{"formula": "amorphous indium gallium zinc oxide with an atomic ratio of In:Ga:Zn = 4:2:3", "case": "O atom (bonded to 1 In, 1 Ga and 2 Zn; 3.23 Å from the defect) at an O vacancy (charge 0; the missing O was bonded to 2 In and 2 Zn; nearest metals Zn at 1.8 Å, In at 1.9 Å, Zn at 2.1 Å, In at 2.4 Å and Ga at 3.4 Å)", "xc": "HSE06 on r²SCAN geometries", "remark": "such values missed their lab check; a learned potential made the glass", "nuclear quadrupole coupling constant C_Q of ¹⁷O [MHz]": -2.30}
{"formula": "near-interface Si vacancy, SiO2 on relaxed (001) Si0.25Ge0.75", "case": "1.0 Å into the Si0.25Ge0.75 from interface 1, at a site bonded to 1 Ge + 1 O + 2 Si", "xc": "r2SCAN", "remark": "one site in one model; one charge is only metastable; the defect moves or rebonds away from this site; includes a wider rearrangement of the stack; its rebonding leaves an atom further out short of a bond; not converged with the cell's size; the same calculation in HSE06 missed its lab check", "energy of the -2/-3 transition level relative to the valence-band edge of Si0.25Ge0.75 [eV]": 1.51}